- CsUAuTe₃ (cesium uranium gold telluride) (space group Cmcm, orthorhombic), (110) surface plane, film 4.2 angstroms in thickness: DFT-LDA ionization energy 3.9 eV